Task: estimate the r²SCAN on HSE06 geometries result for the Ti-Cl pair (TiSi–ClC) in 4H-SiC (4H polytype, charge 0, spin 1/2, on the quasi-cubic site of C and the quasi-cubic site of Si, about Cs symmetry, nucleus: Si with 3 C at 1.82 to 1.84 Å and 1 Cl at 2.24 Å, 3.84 Å from the atom with the most spin, mean of 2 alike) (remark: the ground state is unsure; the isotropic part lacks core polarization).
Answer: ²⁹Si isotropic hyperfine coupling constant -18.9 MHz and ²⁹Si anisotropic HFCC A_aniso (A∥ = A_iso + 2A_aniso) -1.67 MHz

Task: estimate the HSE06 hybrid DFT result for the Se-Bi pair (SeSi–BiSi) in Si (charge 0, spin 1/2, about C3v symmetry, nucleus: Si with 4 Si at 2.36 to 2.37 Å, 5.81 Å from the atom with the most spin, mean of 6 alike) (remark: probably depends on the cell's size; the isotropic part lacks core polarization).
Answer: ²⁹Si isotropic hyperfine coupling constant -20.3 MHz and ²⁹Si anisotropic HFCC A_aniso (A∥ = A_iso + 2A_aniso) -0.46 MHz